Task: estimate the DD-RSH-CAM with spin-orbit coupling result for CsMgCl₃ (P6₃/mmc, hexagonal).
Answer: calculated difference between the lowest direct and fundamental band gaps (E_dir − E_g) in DD-RSH-CAM 0.00 eV

Task: estimate the DD-RSH-CAM with spin-orbit coupling result for CsK₂Sb (Fm-3m, cubic).
Answer: calculated difference between the lowest direct and fundamental band gaps (E_dir − E_g) in DD-RSH-CAM 0.00 eV

Q: What does DD-RSH-CAM give for hexagonal Li₃P (P6₃/mmc, hexagonal)?
A: The calculated difference between the lowest direct and fundamental band gaps (E_dir − E_g) in DD-RSH-CAM is 1.54 eV.

Task: estimate the DD-RSH-CAM with spin-orbit coupling result for HgXe (Pm-3m, cubic).
Answer: calculated difference between the lowest direct and fundamental band gaps (E_dir − E_g) in DD-RSH-CAM 0.02 eV

Q: What does DD-RSH-CAM with spin-orbit coupling give for K₂AgH₃ (Cmce, orthorhombic)?
A: The calculated difference between the lowest direct and fundamental band gaps (E_dir − E_g) in DD-RSH-CAM is 0.25 eV.

Q: What does DD-RSH-CAM with spin-orbit coupling give for In2Se2S (R-3m)?
A: The calculated difference between the lowest direct and fundamental band gaps (E_dir − E_g) in DD-RSH-CAM is 0.46 eV.

Task: estimate the DD-RSH-CAM with spin-orbit coupling result for TlPF₆ (Pa-3, cubic).
Answer: calculated difference between the lowest direct and fundamental band gaps (E_dir − E_g) in DD-RSH-CAM 0.00 eV

Q: What does DD-RSH-CAM with spin-orbit coupling give for ordered Cd₀.₅Zn₀.₅S (I-42d, tetragonal)?
A: The calculated difference between the lowest direct and fundamental band gaps (E_dir − E_g) in DD-RSH-CAM is 0.00 eV.